Computed values

Task: estimate the harmonic transition-state theory on rev-vdW-DF2 result for the reaction CHCHCHCO* → CCHCHCO* + H* on Rh(111) (remark: this method missed its lab check on barriers).
Answer: log10 of the forward rate constant in s⁻¹ at 200 °C 10.9, log10 of the forward rate constant in s⁻¹ at 300 °C 11.3, log10 of the forward rate constant in s⁻¹ at 400 °C 11.6 and base-10 logarithm of the per-site reverse rate constant in s⁻¹ at 300 °C and unit coverages 8.0

Q: What does harmonic transition-state theory on optB88-vdW//rev-vdW-DF2 give for the elementary step CH₃C(CH₂)CH₂* + * → CH₃C(CH)CH₂* + H* on Mo(110) (remark: the same calculation in rev-vdW-DF2 missed its lab check on barriers)?
A: The log10 of the forward rate constant in s⁻¹ at 200 °C is 9.0, the log10 of the forward rate constant in s⁻¹ at 300 °C is 9.8, the log10 of the forward rate constant in s⁻¹ at 400 °C is 10.4 and the base-10 logarithm of the per-site reverse rate constant in s⁻¹ at 300 °C and unit coverages is 5.7.

Task: estimate the harmonic transition-state theory on optB88-vdW//rev-vdW-DF2 result for the decomposition of adsorbed SiH₂I to adsorbed SiHI and adsorbed H on the silicon-terminated (101̄1) face of hexagonal MoSi₂ (remark: the same calculation in rev-vdW-DF2 missed its lab check on barriers; the surface itself rearranges; no saddle, as the path falls straight to the products).
Answer: log10 of the forward rate constant in s⁻¹ at 200 °C 12.0, log10 of the forward rate constant in s⁻¹ at 300 °C 12.1, log10 of the forward rate constant in s⁻¹ at 400 °C 12.1 and base-10 logarithm of the per-site reverse rate constant in s⁻¹ at 300 °C and unit coverages 7.7

Q: What does harmonic transition-state theory on rev-vdW-DF2 give for the reaction SiH3OC(CH3)(CHC(CH3)(O))* → SiH2OC(CH3)(CHC(CH3)(O))* + H* on Si-terminated CoSi2(111) (remark: this method missed its lab check on barriers; a lower, chelated state may have been missed; the saddle is mainly another motion than the bond's breaking)?
A: The log10 of the forward rate constant in s⁻¹ at 200 °C is 9.3, the log10 of the forward rate constant in s⁻¹ at 300 °C is 9.8 and the log10 of the forward rate constant in s⁻¹ at 400 °C is 10.1.

Q: What does harmonic transition-state theory on rev-vdW-DF2 give for the reaction P2* → 2 P* on Al-terminated γ-TiAl(110) (remark: this method missed its lab check on barriers)?
A: The log10 of the forward rate constant in s⁻¹ at 200 °C is 7.9, the log10 of the forward rate constant in s⁻¹ at 300 °C is 8.8, the log10 of the forward rate constant in s⁻¹ at 400 °C is 9.5 and the base-10 logarithm of the per-site reverse rate constant in s⁻¹ at 300 °C and unit coverages is 9.4.

Task: estimate the harmonic transition-state theory on r2SCAN+rVV10//rev-vdW-DF2 result for the reaction CO* → C* + O* on Al-terminated θ-CuAl2(001) (remark: the same calculation in rev-vdW-DF2 missed its lab check on barriers).
Answer: log10 of the forward rate constant in s⁻¹ at 200 °C 11.7, log10 of the forward rate constant in s⁻¹ at 300 °C 12.0, log10 of the forward rate constant in s⁻¹ at 400 °C 12.2, base-10 logarithm of the per-site reverse rate constant in s⁻¹ at 300 °C and unit coverages -8.1 and log10 of the reactive sticking coefficient at 300 °C 0.0

Task: estimate the harmonic transition-state theory on rev-vdW-DF2 result for the reaction Ru(cyclo[C(CH2)CHCHCHCH])(MeCp)* → Ru(MeCp)* + cyclo[C(CH2)CHCHCHCH]* on Ru(0001) (remark: this method missed its lab check on barriers).
Answer: log10 of the forward rate constant in s⁻¹ at 200 °C 12.6, log10 of the forward rate constant in s⁻¹ at 300 °C 12.7, log10 of the forward rate constant in s⁻¹ at 400 °C 12.8 and base-10 logarithm of the per-site reverse rate constant in s⁻¹ at 300 °C and unit coverages 4.4

Task: estimate the harmonic transition-state theory on optB88-vdW//rev-vdW-DF2 result for the reaction AlH(CH3)2Br* → Al(CH3)2Br* + H* on Al/Sc-terminated Al3Sc(111) (remark: the same calculation in rev-vdW-DF2 missed its lab check on barriers; only an estimate, as no saddle converged).
Answer: log10 of the forward rate constant in s⁻¹ at 200 °C 12.3, log10 of the forward rate constant in s⁻¹ at 300 °C 12.3, log10 of the forward rate constant in s⁻¹ at 400 °C 12.2 and base-10 logarithm of the per-site reverse rate constant in s⁻¹ at 300 °C and unit coverages 10.6